First-principles data

At the GGA-PBEsol level, a (100) thin film of RuCoGeSi (about 14 Å thick (on the ordered crystal's own axes)) shows a DOS near EF (about ±0.2 eV) of 0.548 states/eV per atom, a near-EF spin polarization of -10.19 % and a largest local spin magnetic moment μ_spin of 0.622 μB.
At the r²SCAN+rVV10 level, the (100) face of TiAl [P4/nmm] (8.4 Å film) shows a DOS near EF (about ±0.2 eV) of 0.918 states/eV per atom.
At the GGA-PBEsol level, Nb shows a DOS near EF (about ±0.2 eV) of 1.447 states/eV per atom and a mean Fermi velocity ⟨vF⟩ of 5.845 10⁵ m/s.
At the GGA-PBEsol level, MnCoAl2 [P4/mmm] shows a DOS near EF (about ±0.2 eV) of 0.470 states/eV per atom, a mean Fermi velocity ⟨vF⟩ of 3.628 10⁵ m/s, a near-EF spin polarization of -3.20 % and a largest local spin magnetic moment μ_spin of 2.111 μB.
According to DFT-LDA, the (010) face of FeCoNi [Imm2] (7.0 Å film) (remark: doubtful) has a DOS near EF (about ±0.2 eV) of 1.311 states/eV per atom.
According to GGA-PBEsol, FeSi-type RhSn (remark: doubtful) has a DOS near EF (about ±0.2 eV) of 0.229 states/eV per atom.
At the DFT-LDA level, the (11-20) face of TiP [P63/mmc] (3.5 Å film) shows a DOS near EF (about ±0.2 eV) of 0.576 states/eV per atom.
At the GGA-PBE level, the (110) face of Fe2CoAl [P4/mmm] (3.8 Å film) shows a DOS near EF (about ±0.2 eV) of 0.841 states/eV per atom, a near-EF spin polarization of -55.09 % and a largest local spin magnetic moment μ_spin of 2.476 μB.